We ran r²SCAN on sodium tricyanomethanide (space group P-1) and found that its minimum carbon–nitrogen bond distance d<sub>min</sub> is 1.16 Å, its minimum C–C interatomic distance is 1.39 Å and its minimum sodium–nitrogen bond distance d<sub>min</sub> is 2.38 Å.

When I<sub>6</sub>In<sub>2</sub>K<sub>3</sub>Rb (space group C2/m) is calculated with r2SCAN+rVV10, the energy above hull (E<sub>hull</sub>) is 31 meV atom⁻¹, the cohesive energy (E<sub>coh</sub>) is 2.74 eV/atom, the crystallographic density D<sub>x</sub> is 3.80 g/cm^3 and the formation energy with SOC is -1.260 eV/atom.